First-principles data

Compound  Space group  Functional  Remark  Calculated Eg [eV]  observed
platinum gold oxide (Pt3AuO6)  Cmmm, no. 65  HSE  -  0.00  -
CaAgSb  Pnma  HSE  -  0.42  -
C12H14BrCuN2  P-1  HSE  -  2.95  -
HgSnTeO6  P-31c, no. 163  HSE  -  2.06  -
Ag2AlGeSe4  I-4, no. 82  HSE  -  0.00  -
PbVTeO6  P-31c, no. 163  HSE  -  2.85  -
Ti2NbRu3  P4/mmm  r²SCAN  -  0.00  -
barium nickel neptunium sulfide (BaNiNp2S4)  Cmcm, no. 63  HSE  -  0.00  -
C6H14CuN8O10  P-1  r2SCAN+rVV10  -  1.54  -
Rb2GeOSeS  C2/m, no. 12  HSE  -  3.55  -
SrEr2O4  Pnma  HSE  4f levels left out  5.33  -
AsSe  Pmma  HSE  -  0.00  AsSe (amorphous): optical gap 1.55 eV (298 K, glass; edge at 15% transmission, 0.178 cm thick (absorption about 8 cm-1), optical transmission)
silver indium sulfide (AgInS2)  Pmn2_1, no. 31  HSE  -  0.15  AgInS2 (tetragonal chalcopyrite-type): band gap 1.87 eV
trigonal K3ErV2O8  -  HSE  4f levels left out  4.98  -
strontium titanium oxide (Sr5Ti5O13)  P-1, no. 2  HSE  -  0.73  -
rubidium magnesium fluoride (Rb4MgF6)  R-3c, no. 167  HSE  -  7.72  -